DFT results

monoclinic W4S5Se3 (Cm), Cm order with 25% unlike pairs | GFN1-xTB (tight binding) | E − E(Cm order, 35% unlike pairs): 10.69 meV atom⁻¹